First-principles data

crystal	space group	method	volume [Å³/atom]
monoclinic V-Zn-Al-Ga compound V3Zn6Al2Ga	C2/m	HSE06	14